First-principles data

Within DFT (PBEsol), zinc orthovanadate (Zn₃V₂O₈) (C2/m, #12) is found to have a volume of 12 Å³ per atom. NiWSe₄ (P2/c, #13) was studied in PBEsol+DMFT, where its largest lasting moment of a d shell in the paramagnet equals 0.197 μB, its largest instantaneous moment of a d shell equals 1.084 μB and its mass enhancement of the quasiparticles equals 1.174.